| formula | space group | system | functional | remark | result |
|---|---|---|---|---|---|
| amorphous SiO2 with 4.1 OH/nm² | - | reaction O-[C5H13O2Si]* + MoOCl4 → O-MoCl4(O[C5H13O2Si])* at a full inhibitor layer of trimethoxy(propyl)silane (bound by Si(nPr)(OMe)3 + H* → SiC5H13O2* + CH4O; 2.8 per nm²), less one molecule per cell,, 10 Pa gas pressure, 1.45 nm² cell | transition-state theory on optB88-vdW//r²SCAN+rVV10 | not checked against measurements; an unconfirmed saddle; one patch of a glass that a learned potential made; the product can fall back, so it assumes a further step that takes 1 s; the slab has a lower form; with estimated vibrations | lg(r_net / s⁻¹) per site, competing pathways excluded, T = 250 °C -13.9; lg(r_net / s⁻¹) per site, competing pathways excluded, T = 400 °C -12.4; lg(r_net / s⁻¹) per site, competing pathways excluded, T = 550 °C -12.7 |
| dissociative electron attachment to gas-phase InClBr2 yielding Cl⁻ and InBr2 | - | - | ωB97M-V//ωB97X-D3(BJ) | not checked against measurements | thermodynamic energy threshold E_thr at 0 K 0.08 eV |
| [Ga(CH4N2O)(H2O)5]³⁺(aq) | - | octahedral, singlet, ligand bound by 1 carbonyl O; ligand, in any protonation state: urea | B3LYP-D4/C-PCM with no outer waters | - | r(O–H) for the most positive H 0.975 angstrom; vibrational zero-point energy 504.2 kJ/mol; coordination number of Ga 6 |
| amorphous In-Ga-Zn-O (In:Ga:Zn = 3:1:2) | - | 10 O atoms (those within 4 Å of the defect) at an O vacancy (charge +2; the missing O was bonded to 3 In and 1 Zn; nearest metals Zn at 1.9 Å, In at 2.3 Å, In at 2.4 Å, In at 2.6 Å and In at 3.4 Å) | r²SCAN | not checked against measurements; a learned potential made the glass; includes a lasting rearrangement of the glass; without the cell's charged background, about 0.2 eV higher per unit of positive charge | mean initial-state ΔEB(O 1s) relative to the same atoms with no defect 0.11 eV |
| (010) 180° domain wall in orthorhombic Pca21 Hf0.5Zr0.5O2 | - | with the tetragonal pattern reversed and the polar layers shifted by half a cell, cations ordered in planes that alternate along c, at +1% biaxial strain across the polar axis | HSE06 on r²SCAN+rVV10 geometries | not checked against measurements | calculated VBM–CBM gap (of a single domain, on the supercell's k-mesh) 5.60 eV; calculated VBM–CBM gap (with the walls, on the supercell's k-mesh) 5.10 eV; VBM energy measured from the VBM of a single domain 0.35 eV; conduction band edge relative to a single domain's -0.15 eV |
| an isolated pair of neutral F and Bi atoms | - | lowest electronic state found, relative to the separate atoms | scalar-relativistic r²SCAN | not checked against measurements; lacks spin-orbit coupling, which matters here | pair potential V(r) at r = 0.9 Å 149.1 eV; pair potential V(r) at r = 1 Å 93.77 eV; pair potential V(r) at r = 1.1 Å 56.97 eV; pair potential V(r) at r = 1.2 Å 33.35 eV; pair potential V(r) at r = 1.3 Å 18.43 eV; pair potential V(r) at r = 1.4 Å 9.107 eV |
| N_O in amorphous In-Ga-Zn-O (In:Ga:Zn = 2:1:3) | - | O site with bond lengths of 1.94, 1.97 Å (O–Zn) and 2.12, 2.27 Å (O–In) before defect formation, εF at the CBM, μ = ½E(N2) and ½E(O2) | r²SCAN | a learned potential made the glass; not checked against measurements, and a related check on crystals missed; one site in one model | formation energy at charge +1 5.58 eV; formation energy at charge -1 4.26 eV |
| Al-doped 4H-SiC (P6₃mc, 1.56% of Si sites substituted, 7.6×10²⁰ cm⁻³) | - | neutral dopant in a periodic supercell, hexagonal site with 4 C neighbors, undoped r2SCAN lattice parameters, 3m site symmetry, without SOC | r²SCAN | the same calculation in HSE06 missed its lab check; another form is close in energy, and other methods may prefer it | calculated Eg(charged) − Eg(neutral) for the undoped host with as many holes in jellium 0.019 eV; Drude effective mass of the pure host with as many valence-band holes on a homogeneous negative background 1.11 m_0; unscreened plasma energy of the pristine host with as many holes and a uniform compensating background charge 0.971 eV |
| aluminum | Fm-3m, cubic | Mg_Al at the ISF on the (111) plane | RPBE on rescaled r²SCAN geometries (VASP) | not checked against measurements | segregation energy at the site closest to the fault plane (negative = bound) -0.021 eV |
| beta-Ga2O3 | C2/m | interstitial C, net spin 0 μB at charge +4 and 1 μB at charge +3 | HISS | one charge is never the lowest (negative U); such values missed their lab check | vertical defect-to-conduction-band transition energy, initial charge +3 4.45 eV |
| (0001) surface of fluorinated α-Al2O3, 15.3 F atoms/nm² | - | reaction Al* + 3 F* + Sn(acac)2(g) → Al vacancy + AlF2(acac)(g) + SnF(acac)(g) at a top Al atom (originally bonded to 3 O and 3 F), 1.37 nm² surface cell | rev-vdW-DF2//r²SCAN+rVV10 | r2SCAN+rVV10 missed its lab check on which materials etch | overall energy of reaction per atom etched 2.71 eV |
| aqueous Si-O scission with OH⁻ as the etching species (Si(OH)2F-OSi(OH)3 cluster for SiO2) | - | 3 extra explicit H2O, [etchant] = 1 M, associative pathway | PBE0-D3(BJ)/SMD//B3LYP-D4 | this method missed its lab check | ΔG‡ at 25 °C (maximum rise in G from the reactants or any prior minimum) 44.8 kJ/mol; log10 k (Eyring, per bond, k in s⁻¹, 25 °C, 1 M etchant) 4.9 |
| Pd_S in free-standing monolayer 2H-WS2 | - | - | rev-vdW-DF2 | such values missed their lab check | acceptor ionization energy (1-/0) 2.02 eV; trap depth Ec − Et (1-/0) -0.16 eV; vacuum-aligned ε(0/-1) -3.91 eV |
| substitutional Hf on the Mo site next to Se vacancy in freestanding 2H-MoSe2 monolayer | - | - | rev-vdW-DF2 | such values missed their lab check | trap level Et − Ev (2-/1-) 1.29 eV; trap depth Ec − Et (2-/1-) 0.20 eV; vacuum-aligned ε(-1/-2) -4.24 eV |
| anatase TiO2 with 1 Ti replaced by Hf in a supercell of 16 formula units | - | unstressed P-4m2 structure, a ≤ b in the ideal anatase setting | PBEsol on r²SCAN+rVV10 geometries | not checked against measurements | average a-axis dynamical effective charge of oxygen -3.23 e; bb component of the Born effective charge tensor averaged over O sites -3.23 e; Born effective charge along c averaged over all O ions -2.83 e |
| gas-phase reaction SiMe2(NMe2)2 + H2O → SiMe2(NMe2)(OH) + HNMe2 | - | - | r²SCAN-D4//PBE0-D3(BJ) | not checked against measurements | enthalpy of reaction at 298 K -46.3 kJ/mol |
| (10-10) face of AlN whose topmost Al atoms each carry one NH2 and whose topmost N atoms each carry one H | - | band of the antisymmetric C-H stretch of CH3 bonded to N (the higher in wavenumber of 2 such; 2 modes per cell) at the reacting site after the step N-H* + Hf(NEtMe)4 → N-Hf(NEtMe)3* + HNEtMe, cell area 0.9 nm² | r²SCAN+rVV10 | the product may have lower forms | bond length averaged over the stretching bonds 1.094 angstrom |
| reaction Ta(NH2)Cp(CO)* → TaCp(NH)(CO)* + H* on N-terminated ε-TaN(10-11) | - | - | rev-vdW-DF2 | this method puts whole depositions too far uphill | reaction energy with each species adsorbed separately -0.73 eV |
| gas-phase reaction Zr(OMe)3(OtBu) → Zr(OMe)3 + OtBu | - | - | ωB97M(2)//PBE0-D3(BJ) | not checked against measurements | enthalpy of bond dissociation at 298 K 480.8 kJ/mol |
| Si vacancy near the interface of SiO2 on 4H-SiC(11-20) | - | on the 4H-SiC side, 6.8 Å from interface 2, site with 4 C nearest neighbors | HSE | one site in one model; this method missed its lab check | U_eff = E(q+1) + E(q−1) − 2E(q) at q = -2 0.31 eV; U_eff = E(q+1) + E(q−1) − 2E(q) at q = -3 0.49 eV |
| the reaction Rh(cyclo[CCHCHCHCH])* → Rh* + cyclo[CCHCHCHCH]* on Si-terminated MnP-type RhSi(011) (axes b < a < c) | - | - | harmonic transition-state theory on r²SCAN+rVV10//rev-vdW-DF2 | the same calculation in rev-vdW-DF2 missed its lab check on barriers; the saddle has no imaginary mode on a rigid slab | log10(k1/s⁻¹), forward step, T = 200 °C -5.1; log10(k1/s⁻¹), forward step, T = 300 °C -1.9; log10(k1/s⁻¹), forward step, T = 400 °C 0.4; 300 °C reverse rate constant per site at unit coverages, log10(k/s⁻¹) 8.7 |
| Au2SrGe2 | I4/mmm, tetragonal | r²SCAN geometry | PBEsol + Boltzmann transport with a constant mean free path | the same calculation in r2SCAN missed its lab check | low-field Hall coefficient R0 for H ∥ a at T = 295 K 1.57 ×10⁻¹⁰ m³/C; ordinary weak-field Hall coefficient at 295 K with the field along the c axis (negative for electron-like carriers) -2.52 ×10⁻¹⁰ m³/C; ordinary Hall coefficient R0 in the weak-field limit at 295 K, averaged over directions (negative for electron-like carriers) 0.208 ×10⁻¹⁰ m³/C |
| bare Co(0001) | - | ordered monolayer of the sulfonic acid C18H38O3S (R-SO3H → RSO3* + ½ H2, R = octadecyl), 3.81 molecules per nm², 1 per cell | BEEF-vdW on rev-vdW-DF2 geometries | not checked against measurements | per-molecule reaction energy ΔEr (from the uncoated surface and gaseous reactant, ΔEr < 0 favorable) -1.70 eV; substrate work function before coating 5.13 eV |
| the reaction PH* → H* + P* on Al-terminated RuAl(100) | - | - | optB88-vdW//rev-vdW-DF2 | the same calculation in rev-vdW-DF2 missed its lab check | reaction barrier measured from the adsorbed reactant 0.10 eV |